- gas-phase ion-pair formation e⁻ + InCl2(NMe3) → InCl(NMe3)⁺ + Cl⁻ + e⁻: B2GP-PLYP-D3(BJ)//ωB97X-D3(BJ) (remark: not checked against measurements) thermochemical threshold energy at 0 K 6.58 eV
- gas-phase dissociative ionization e⁻ + nacnac → CH3NC(CH3)CHC(CH3)N + CH3⁺ + 2 e⁻, parent molecule: the neutral radical of the N,N'-dimethyl-2,4-pentanediiminato ligand: ωB97M-V//ωB97X-D3(BJ) (remark: not checked against measurements) thermochemical threshold energy at 0 K 12.76 eV